Crystal, Space group, Functional, Remark, Formation energy [eV/atom]
orthorhombic Ta₂Mo₂Ge₃Si₅, "Amm2, orthorhombic", PBEsol, -, -0.41
hexagonal SnMo₂VS₈, "P6̄m2, hexagonal", PBE+D3(BJ), -, -0.72
tetragonal PbBi₂S₂Te₂, "I4̄m2, tetragonal", PET-MAD-S 1.6 (machine-learned potential), -, -0.21
orthorhombic Ti₃W₃Zn₄, "Amm2, orthorhombic", LDA, doubtful: it includes the strain energy of another functional's geometry, 0.14
tetragonal Mo₅Ge₃, "I4/mcm, tetragonal", r2SCAN, doubtful: it includes the strain energy of another functional's geometry, -0.13
tetragonal CuAl₃, "P4/mmm, tetragonal", PBE+D3(BJ), -, -0.09
tetragonal Co₁₂ZnAl₃, "P4/mmm, tetragonal", PET-OMat-S (machine-learned potential), -, -0.11
rhombohedral Li₂ScTaIr₄, "R3̄m, rhombohedral", MACE-MPA-0 (machine-learned potential), -, -0.57
Fe3Co2, C2/m, PBE, -, -0.04
trigonal Ge₂SnC₃, "P3m1, trigonal", rev-vdW-DF2, -, 0.82
rhombohedral Mn₃SnC, "R3̄m, rhombohedral", r2SCAN, doubtful: it includes the strain energy of another functional's geometry, -0.07
cubic GaAlSb₂, "F4̄3m, cubic", PBEsol, -, -0.11
KYF2I2, R3m, SevenNet-l3i5+D3(BJ) (machine-learned potential), -, -2.59
3R-copper(I) aluminate, -, PBEsol, -, -2.11
rhombohedral Ge₂Pb₃C₃Sn₂, "R3m, rhombohedral", LDA, -, 0.96
orthorhombic MoFeIr₂B₂, "Pmn2₁, orthorhombic", PW91, doubtful: it includes the strain energy of another functional's geometry, -0.22